{"formula": "Sn₃PbSe₄", "sg": "Cmmm, No. 65", "xc": "SG4", "enthalpy of formation [eV atom⁻¹]": -0.48}
{"formula": "AlHf₆N", "sg": "R-3, No. 148", "case": "(11-20) surface plane, slab thickness = 4.1 Å", "xc": "mBEEF", "vacuum work function [eV]": 3.59}
{"formula": "Bi₃Ti₂Cu", "sg": "P-4m2, No. 115", "case": "neutral Bi-on-Ti antisite (BiTi), 24 atoms per supercell", "xc": "DFT (PBEsol)", "mean density of states in a window of roughly ±0.4 eV centred on E_F [states/eV per atom]": 0.693}
{"formula": "In₄Au₃", "sg": "I-43d, No. 220", "case": "neutral Au-on-In antisite (AuIn), 28-atom host supercell, Au-rich regime", "xc": "r²SCAN+SOC", "ΔE_f [eV]": 0.01}